Simulation summary

1. Co3NiCu2(100) slab (C2/m, monoclinic), d_slab = 8.3 Å: PBE calculated E_gap 0.00 eV
2. PtNiGeSi(100) slab (Pmn2_1, orthorhombic), d_slab = 7.1 Å: LDA electron work function 4.85 eV
3. Mg3ZnO4 (P21/m), N substituting for O (next to 3 Mg and 3 Zn), 1 in 16: SevenNet-l3i5 (machine-learned potential) substitutional energy 4.51 eV
4. BiSbTe3, two-dimensional crystal: PBE E_vac − E_VBM 5.09 eV
5. ordered Sn0.5Si0.5O2 (Cmmm, orthorhombic), bismuth-for-tin substitution (Bi(Sn)), doped at 1 in 4, biaxially strained by +1% in the (001) plane (tetragonal {001}): PBEsol (remark: doubtful) total spin magnetic moment of the cell 0.251 μB, largest atomic spin magnetic moment 0.056 μB
6. Cu2Sb-type MnAlGe (P4/nmm), (100) surface, 9.6 Å film: optB86b-vdW density of states within about 0.2 eV of the Fermi energy 0.571 states/eV per atom, electron spin polarization in an energy window around E_F -15.95 %, largest atomic spin magnetic moment 2.490 μB
7. titanium monosilicide(100) slab (Cmmm, orthorhombic), d_slab = 5.4 Å: PBEsol γ_surf 1.80 J/m²
8. B2 cobalt aluminide (Pm-3m, cubic), neutral interstitial oxygen (O(i)), 32-atom supercell: PBEsol density of states within about 0.4 eV of the Fermi energy 0.446 states/eV per atom